Within r2SCAN meta-GGA, the (110) Pt3Sb4Th3 surface [I-43d] is found to have an adsorption energy of the undissociated CH4 molecule with the r²SCAN meta-GGA of -0.31 eV.
the (110) AsIn2P surface [I-42d] was studied in r2SCAN meta-GGA, where its adsorption energy of the undissociated CH4 molecule with the r²SCAN meta-GGA equals -0.11 eV.
Within r2SCAN meta-GGA, the (101) surface of Sc2Pt2In [P42/mnm] is found to have an adsorption energy of the undissociated CH4 molecule with the r²SCAN meta-GGA of -0.20 eV.
The (11-21) surface of TaWGe [P-62m] was studied in r2SCAN meta-GGA, where its adsorption energy of the undissociated CH4 molecule with the r²SCAN meta-GGA equals -0.35 eV.
the (131) CoGe2Pr surface [Cmcm] was studied in r2SCAN meta-GGA, where its adsorption energy of the undissociated CH4 molecule with the r²SCAN meta-GGA equals -0.21 eV.
Within r2SCAN meta-GGA, the (001) LiMgNb6O11Sc surface [P2_1/m] is found to have an adsorption energy of the undissociated CH4 molecule with the r²SCAN meta-GGA of -0.32 eV.
the (331) Cu4ThZn surface [F-43m] was studied in r2SCAN meta-GGA, where its adsorption energy of the undissociated CH4 molecule with the r²SCAN meta-GGA equals -0.22 eV.
Within r2SCAN meta-GGA, the (10-14) BeEu2Si3 surface [P6_3/mmc] is found to have an adsorption energy of the undissociated CH4 molecule with the r²SCAN meta-GGA of -0.19 eV.